1. Cu<sub>2</sub>Ni<sub>4</sub>P<sub>6</sub>Sr<sub>3</sub> (Immm): DFT-r2SCAN imaginary dielectric function ε<sub>2</sub> (interband only) at 0.5 eV 74, imaginary dielectric function ε<sub>2</sub> (interband only) at 0.75 eV 40, imaginary dielectric function ε<sub>2</sub> (interband only) at 1 eV 20, imaginary dielectric function ε<sub>2</sub> (interband only) at 1.25 eV 13, imaginary dielectric function ε<sub>2</sub> (interband only) at 1.5 eV 9.7, imaginary dielectric function ε<sub>2</sub> (interband only) at 2 eV 7.6
2. MnPd4In (C2/m): DFT-r2SCAN ρλ figure of merit along the worst transport axis 21.1 ×10⁻¹⁶ Ω m²
3. CuMo<sub>6</sub>Se<sub>6</sub> (C2/m): r2SCAN+rVV10 L* 71, redness (a*) -1, CIELAB yellow-blue coordinate b* -3, CIELAB chroma C* 3
4. Ca<sub>2</sub>MoO<sub>6</sub>Sc (P2<sub>1</sub>/c): r2SCAN+U effective DOS N<sub>v</sub> (T = 300 K) 7e+19 cm⁻³, energy separation to the next valence band of the same spin 0.15 eV, splitting between the highest spin-up and highest spin-down valence states 1.98 eV
5. La<sub>6</sub>O<sub>12</sub>Sn (P-1): DFT-r2SCAN number of 5p electrons per tin atom in filled states 0.9, Sn 5p-band center vs. E<sub>F</sub> (occupied states) -3.08 eV, number of 2p electrons per oxygen atom in filled states 4.8, O 2p-band center vs. E<sub>F</sub> (occupied states) -1.33 eV
6. Fe<sub>15</sub>Rh (Pm-3m): DFT-r2SCAN volume 11.9 Å3/atom
7. CaH<sub>6</sub>Ni<sub>2</sub> (P6/mmm): DFT-r2SCAN electric field gradient (EFG) V<sub>zz</sub> at calcium nuclei 0.45 ×10²¹ V/m², EFG asymmetry (Ca) 0.00, magnitude of e²qQ/h at the Ca site 0.445 MHz, highest nuclear quadrupole resonance frequency of calcium 0.095 MHz, electric field gradient (EFG) V<sub>zz</sub> at nickel nuclei 9.43 ×10²¹ V/m², EFG asymmetry (Ni) 0.00
8. CrCsTe<sub>3</sub>Zn (P2<sub>1</sub>/m): r2SCAN+rVV10 Bader partial charge averaged over Cs sites 0.77 e, Bader partial charge averaged over Zn sites 0.55 e, Bader partial charge averaged over Cr sites 1.04 e, Bader partial charge averaged over Te sites -0.79 e